First-principles data

SOGGA gives InGa₃P₃Sb (space group P3m1) (pressure: 2 GPa) (remark: without LO-TO splitting) a highest phonon wavenumber at q = 0 (without LO–TO splitting) of 378 1/cm.

HSE06+D3(BJ) predicts that AgAuS2 (space group C2/m) (remark: without LO-TO splitting) has a highest phonon wavenumber at q = 0 (without LO–TO splitting) of 350 1/cm.

r²SCAN+D3(BJ) gives MgSnO₃ (space group P2₁/m) (biaxially strained by -3% in the (001) plane) (remark: without LO-TO splitting) a highest phonon wavenumber at q = 0 (without LO–TO splitting) of 793 1/cm.

BLYP gives Pb₃Si (space group Pmma) (remark: without LO-TO splitting) a highest phonon wavenumber at q = 0 (without LO–TO splitting) of 242 1/cm.

HSE06+D3(BJ) predicts that ZrSn₂S₄Se₂ (space group P3m1) (+3% [112̄0] uniaxial strain, lateral dimensions fixed) (remark: without LO-TO splitting) has a highest phonon wavenumber at q = 0 (without LO–TO splitting) of 355 1/cm.

PBEsol gives W₂Ru₃Ir₃ (space group P6̄m2) (remark: without LO-TO splitting) a highest phonon wavenumber at q = 0 (without LO–TO splitting) of 249 1/cm.

rVV10 gives CF₅NS₂ (space group P1̄) (remark: without LO-TO splitting) a highest phonon wavenumber at q = 0 (without LO–TO splitting) of 1875 1/cm.

BEEF-vdW gives SeO2 (space group C2/c) (remark: without LO-TO splitting) a highest phonon wavenumber at q = 0 (without LO–TO splitting) of 702 1/cm.